Simulation summary

NaSrTeI (R3m, rhombohedral) by hybrid DFT (HSE06) -> theoretical band gap 3.38 eV